Calculated properties

Calculations on YPd2Zn in Fm-3m with BLYP yield a density of states N(E) averaged over approximately EF ± 0.2 eV of 0.501 states/eV per atom and a mean Fermi speed of 7.197 10⁵ m/s.
Calculations on GdIrSi3 in I4mm with DFT (PBEsol) yield a calculated density of 8.510 g/cm³, a mean nearest-neighbour (NN) spacing of 2.480 Å, an a of 4.164 Å, a lattice constant c of 9.760 Å and a mean distance between the gadolinium site and the 17 closest atoms of 3.206 Å.
Calculations on quaternary Heusler CrFeCoGa with DFT (PBEsol) yield a formation energy per atom of -0.09 eV per atom.
With rev-vdW-DF2, we obtain for Hf2ZrS2Se4 in C2/m (-1% biaxial strain in the (001) plane) a strain energy per atom of 1.169 meV/atom and an average in-plane normal stress (+ tensile, − compressive) of -0.797 GPa.